Cs2SnI6 (Fm-3m), -1.5% biaxial strain in the (001) plane
functional: PET-MAD-S 1.6 (machine-learned potential)
remark: without LO-TO splitting
top zone-centre optical mode: 160 1/cm

Si2N2O (Cmc21), +3% biaxial strain in the (100) plane
functional: PBEsol
remark: without LO-TO splitting
top zone-centre optical mode: 1072 1/cm

germanium carbide (P6_3/mmc), under 2 GPa
functional: MACE-MPA-0+D3(BJ) (machine-learned potential)
remark: without LO-TO splitting
top zone-centre optical mode: 763 1/cm

rutile SnO2 (P42/mnm), +0.75% biaxial strain in the (110) plane
functional: r²SCAN
remark: without LO-TO splitting
top zone-centre optical mode: 752 1/cm
measured: unstrained SnO2 (rutile, P42/mnm): highest zone-centre phonon = 777 cm⁻¹ (single crystal, B2g mode)

MoS2Se2W (P-6m2), +1.5% [1-100] uniaxial strain
functional: PBE+D3(BJ)
remark: without LO-TO splitting
top zone-centre optical mode: 421 1/cm

Fe2PtNi5 (Pmmm)
functional: EAM (force field)
remark: without LO-TO splitting
top zone-centre optical mode: 304 1/cm

In4Al2AsSb5 (P3m1)
functional: SevenNet-0 (machine-learned potential)
remark: without LO-TO splitting
top zone-centre optical mode: 276 1/cm

Cd2SeTe (P3m1)
functional: PBEsol
remark: without LO-TO splitting
top zone-centre optical mode: 183 1/cm

BiFe2LaO6 (R32)
functional: SevenNet-l3i5 (machine-learned potential)
remark: without LO-TO splitting
top zone-centre optical mode: 626 1/cm

BrFN2Ti2 (Pmm2)
functional: SevenNet-0+D3(BJ) (machine-learned potential)
remark: without LO-TO splitting
top zone-centre optical mode: 551 1/cm

C5NbTa3W (Imm2)
functional: PET-MAD-S 1.6 (machine-learned potential)
remark: without LO-TO splitting
top zone-centre optical mode: 608 1/cm

In2GaAl2As5 (R3m)
functional: PET-MAD-S 1.6 (machine-learned potential)
remark: without LO-TO splitting
top zone-centre optical mode: 375 1/cm

Ge2Si3C3Sn2 (R3m)
functional: MACE-MPA-0 (machine-learned potential)
remark: without LO-TO splitting
top zone-centre optical mode: 744 1/cm

GaPSe4 (I-4), biaxially strained by -1.2% in the (001) plane
functional: PBE
remark: without LO-TO splitting
top zone-centre optical mode: 404 1/cm

AlBi2Ga (P-4m2), -1% [001] uniaxial strain
functional: PET-OMat-S+D3(BJ) (machine-learned potential)
remark: without LO-TO splitting
top zone-centre optical mode: 297 1/cm

ReNiBi (F-43m)
functional: PBEsol
remark: doubtful: differences from other cells or methods may come from unequal k-meshes, smearings or other settings; without LO-TO splitting
top zone-centre optical mode: 197 1/cm